LaYO3 (P3m1), on the lattice of LaScO3 / HSE03 / computed band gap: 5.50 eV
B2NP (P-6m2), at 1 GPa / PBE+D3(BJ) / mean electron mass: 0.10 electron masses
TaNbAsP (Cm), +1.2% uniaxial strain along [010] / r2SCAN meta-GGA / energy relative to the unstrained cell: 1.500 meV/atom / uniaxial stress, positive in tension: 2.251 GPa
Ba2ZrPbO6 (Fm-3m) / PBE0@PBE / computed band gap: 4.65 eV
ordered Ba₀.₅Sr₀.₅ZrO₃ (Amm2) / DFT (PBE) / mean electron mass: 0.54 electron masses
vanadium pentasulfide (V₂S₅) (Cmmm), under 0.5 GPa / DFT-LDA / net moment: 0.02 μB per atom
PbGePAs (R3m) / PBE+D3(BJ) / lattice constant a: 3.927 Å / lattice constant c: 25.85 Å / density: 5.567 g/cm³ / mean distance to the nearest neighbour: 2.442 Å / shortest distance from As to its first shell of neighbours: 2.516 Å / longest distance from As to its first shell of neighbours: 2.516 Å
ordered Ta₀.₂₅Nb₀.₇₅Sb (Pmm2) / DFT (PBE) (remark: without LO-TO splitting) / top optical phonon: 230 cm⁻¹
Sr₂TiMoO₆ (I4/m) / DFT (PBE) (remark: doubtful) / net moment: 0.04 μB per atom
barium bromide (BaBr₂) (Fm-3m), fixed BaCl₂ cell / DFT (PBEsol) / shear modulus (Hill average): 12.46 GPa / Young's modulus (Hill average): 34.69 GPa / elastic constant C11: 79.52 GPa / elastic constant C12: 40.48 GPa / elastic constant C44: 9.15 GPa
BaCaTi2O6 (P4/mmm), +1.5% uniaxial strain along [100] / MACE-MPA-0 (machine-learned potential) / energy relative to the unstrained cell: 1.920 meV/atom / uniaxial stress, positive in tension: 3.239 GPa
ZrSnS₂Se₂, nanosheet, strained +1% along both in-plane axes / PET-MAD-S 1.6 (machine-learned potential) / energy relative to the unstrained cell: 2.092 meV/atom / mean in-plane stress, positive in tension: 0.803 N/m
lithium iron arsenide (LiFeAs) (P4/nmm) / DFT (PBE) / energy of formation: -0.42 eV per atom
rutile tin dioxide (P4₂/mnm), ε_biax = -1.6% in the (001) plane / DFT (PBE) / mean electron mass: 0.17 electron masses [experiment: unstrained SnO2 (P42/mnm): electron mass = 0.3 m_e (density-of-states)]
RbKS₃ (Cmc2₁), -3% [001] uniaxial strain / DFT (PBEsol) / energy relative to the unstrained cell: 1.615 meV/atom / uniaxial stress, positive in tension: -0.609 GPa
TiAl₂ (Cmmm), +2.4% [100] uniaxial strain, lateral dimensions fixed / r²SCAN+rVV10 / density of states within about 0.2 eV of the Fermi level: 0.428 states/eV per atom
rock-salt lead selenide / PET-MAD-S 1.6 (machine-learned potential) / longitudinal speed of sound in a polycrystal: 3.094 km/s / transverse speed of sound in a polycrystal: 1.655 km/s / elastic Debye temperature: 178.0 K [experiment: longitudinal speed of sound = 3220 m/s (NaCl type), transverse speed of sound = 1750 m/s (300 K, ultrasonic pulse-echo), Debye temperature = 138 K (cubic, single crystal)]
LaRu₂Ge₂ (I4/mmm), (110) biaxial strain, ε∥ = +2%, ε⊥ = 0 / DFT (PBEsol) (remark: without LO-TO splitting) / top optical phonon: 278 cm⁻¹
chalcopyrite copper gallium telluride, fixed CuAlTe₂ cell / revPBE+D3(BJ) / computed smallest direct gap: 0.510 eV [experiment: unstrained CuGaTe2 (chalcopyrite, I-42d): band gap = 1.23 eV]
titanium monosilicide (TiSi) (Cmmm), -1% [001] uniaxial strain / DFT (PBEsol) / lowest optical phonon at the zone centre (negative if imaginary): 155.7 cm⁻¹
SiGe₅ (P2₁) / PET-MAD-S 1.6 (machine-learned potential) / lowest optical phonon at the zone centre (negative if imaginary): 61.78 cm⁻¹
SnSeTe, nanosheet / DFT-LDA / lowest optical phonon at the zone centre (negative if imaginary): 82.32 cm⁻¹
KSrFe₄As₄ (C2/m) / LAK / computed band gap: 0.00 eV
neodymium oxysulfide (Nd₂O₂S) (P-3m1) / DFT (PBEsol) / largest spin moment on one atom: 2.824 μB